Simulation summary

With r2SCAN, we obtain for substitutional Cd on the Mn site in orthorhombic MnAl6 (1 out of 6) a density of states within about 0.4 eV of the Fermi level of 0.323 states/eV per atom.

Calculations on a neutral Ba vacancy in Ba2Au4Ga3Sn (space group P-4m2) (30-atom supercell) with HISS yield a density of states within about 0.4 eV of the Fermi level of 0.358 states/eV per atom.

Calculations on HfPtGe (space group P31m) with OFR2 (remark: doubtful: the cell's symmetry or starting geometry may have kept it from a lower structure) yield a density of states within about 0.4 eV of the Fermi level of 0.393 states/eV per atom.

Calculations on substitutional Te on the Sb site (site 1 of 2) in ordered In0.75Ga0.25Sb (space group C2) (1 out of 12) with PBEsol yield a density of states within about 0.4 eV of the Fermi level of 0.425 states/eV per atom.